DFT results

interstitial H in a non-crystalline In-Ga-Zn mixed oxide (In:Ga:Zn = 1:3:6 by moles of metal) by HSE06 (relaxed in HSE06) + transition-state theory with r2SCAN prefactors (remark: a learned potential made the glass; the activation energy is too high, to judge by measurements) => standard deviation across samples of the Arrhenius activation energy of defect diffusion, charge state +1, 100 to 400 °C 0.12 eV
an O vacancy holding one H in amorphous In-Zn oxide (In:Zn = 5:1) by HISS (remark: a learned potential made the glass; not checked against measurements; only 10 of 21 sites gave a value; in r2SCAN it would probably ionise first at most sites) => site-to-site standard deviation of the lowest H hopping barrier, metal-to-metal hops, q = +1 0.63 eV
MnP-type NiSi (space group Pnma), iridium substitutional on nickel (IrNi) by RPBE (remark: not checked against measurements) => Ω$_{rel}$ 5.8 Å3, slope of the defect formation energy versus biaxial strain in the (001) plane (tensile positive) -33 meV/%, dE_f/dε (uniaxial stress ∥ [100], tensile ε > 0) -23 meV/%
glassy SiO$_2$ of low density, one HF molecule, guest in the most stable position of one cell, its centre 2.49 Å from the nearest atom of the empty glass, nearest guest–host pair H–O at 1.59 Å by r2SCAN+rVV10 (remark: not checked against measurements; the glass is a bond-switching model) => solution energy (relative to the free gas, negative if bound) -0.58 eV, change in zero-point energy on dissolution 0.08 eV
gallium phosphide, technetium atom occupying a gallium lattice site, total spin moment of 0 μB in the 0 charge state and 1 μB in the -1 charge state by HISS (remark: such values missed their lab check) => emission FWHM at 0 K for electron capture in charge state 0 0.15 eV, 0 K emission peak width (FWHM) for capture of a VBM hole by the -1 charge state 0.16 eV
V_O with added H near the a-HfO$_2$/a-InGa$_3$Zn$_2$O$_8$ interface, z = 0.2 Å into amorphous HfO$_2$, with z = 0 at interface 1 by hybrid DFT (HSE06) (remark: one site in one model; the passivant doesn't stay bonded at the defect; its depth differs with its charge) => total spin magnetization in charge state +3 0.00 μB, length of the shortest bond formed by the H atom, with O, charge state +3 1.004 Å, intrinsic atomic orbital (IAO) partial charge of H in charge state +3 0.35 e
isolated Cu adatom on Rh(111) covered with 0.25 ML of N by DFT (PBEsol) (remark: the same calculation in r2SCAN+rVV10 missed its lab check on metal adatoms; the added element's arrangement is assumed) => E$_{ads}$ (vs. isolated atom, negative = bound) -3.257 eV
an O vacancy holding two H in amorphous In-Zn oxide (In:Zn = 2:1) by hybrid DFT (HSE06) (remark: a learned potential made the glass; not checked against measurements; in r2SCAN it would probably ionise first at some sites) => site-to-site standard deviation of the lowest H hopping barrier, metal-to-metal hops, q = 0 0.50 eV
reaction Ru(hfac)2(CO)2* + O* → Ru(hfac)(CO)2* + CF3C(O)2CHC(CF3)O* on Ru(0001), hfac: hexafluoroacetylacetonate by RPBE//rev-vdW-DF2 (remark: this method puts whole depositions too far uphill) => reaction energy at infinite separation of the adsorbed species -0.46 eV
elementary step *HF → *F + *H on Mo(110) by r2SCAN+rVV10//rev-vdW-DF2 (remark: not checked against measurements) => reaction energy at infinite separation of the adsorbed species -1.88 eV
clean Cu(111), reaction MoCl4* → MoCl3* + Cl* (further dissociation; following MoCl5 → MoCl4* + Cl*; the grafted Mo is bonded to three Cu of the surface), lateral cell area of 0.88 nm² by RPBE//r2SCAN+rVV10 (remark: not checked against measurements) => reaction energy 0.36 eV
unsupported 8-cation-layer HfO$_2$ ($\bar{1}$11) slab cleaved from the monoclinic P21/c phase, in-plane cell optimized, areas taken as A$_0$ (as cut), no surface passivation by one-shot HSE06 on r2SCAN+rVV10 orbitals and geometries (remark: not checked against measurements; the k-mesh can miss a band edge) => mean electron affinity χ of the two faces, referenced to the bulk conduction band minimum 2.27 eV
Mo_1 on Ir(100) by r2SCAN+rVV10 (remark: this method missed its lab check on metal adatoms) => E$_{ads}$ (vs. isolated atom, negative = bound) -6.047 eV
polar orthorhombic Hf$_{0.5}$Zr$_{0.5}$O$_2$ (space group 29) with a cation-site Ce fraction of 6.25%, (001) layer under equibiaxial strain of 0%, one Hf$_{15}$Zr$_{15}$Ce$_2$O$_{64}$ special quasi-random cell, domain-wall-free switching through Pbcm with oxygen displaced across the cation layers by DFT (r2SCAN) (remark: the same calculation in r2SCAN+rVV10 missed its lab check; real films switch at far lower fields) => E$_c$ (intrinsic, max. path slope, forward) 16.2 MV/cm, backward-switching intrinsic E$_c$, from the steepest gradient of the energy–polarization path 16.2 MV/cm
the gas-phase dissociation W(NtBu)(NMe2) → W(NMe2) + NtBu by B2GP-PLYP-D3(BJ)//ωB97X-D3(BJ) (remark: not checked against measurements; a ground state's spin is unsure) => dissociation energy at 0 K 5.57 eV
rock-salt MgO, carbon–vacancy defect pair (CO–VO), lowest-energy structure on the migration pathway by DFT (r2SCAN) (remark: not checked against measurements) => defect relaxation volume for q = 0 9.7 Å3